Calculated properties

Compound; Space group; System; Theory; Remark; Electron affinity (EA) [eV]; lab value
strontium trisulfide (SrS3); Aea2; (010) face, 12.1 Å film; LDA; -; 3.87; -
MoSeTe3W; Pmn21; free-standing 2D crystal, 2 layers; HSEsol; doubtful; 4.18; -
BeTe2Zn; -; (010) thin film, about 8 Å thick ({11-20} on the underlying hexagonal axes); r²SCAN; -; 3.01; -
Bi2O6Zn(10-11) surface; P-31m; 9.7 Å film; PBEsol; -; 7.16; -
ThCu2P2; P-3m1; (11-20) surface, 7.9 Å film; HSE06; -; 3.07; -
C2CuNa(110) surface; P4/mmm; 13.1 Å film; HLE17; -; 3.90; -
GeS3Si; P21/c; free-standing 2D crystal, 2 layers; r²SCAN; -; 3.50; -
Bi2FeHfO6(010) surface; P21/c; 12.0 Å film; TM; -; 3.64; -
HNSr(110) surface; Cmcm; 12.0 Å film; LDA; -; 2.08; -
BrCoSe; C2/m; free-standing 2D crystal, 3 layers; r2SCAN+rVV10; -; 4.73; -
Al2BAs3; Imm2; (010) surface, 22.8 Å film; LDA; -; 4.13; -
zinc oxide (ZnO); I4/m; (110) face, 11.6 Å film; PBEsol; -; 4.50; ZnO (P63mc): electron affinity 4.3 eV (n-type)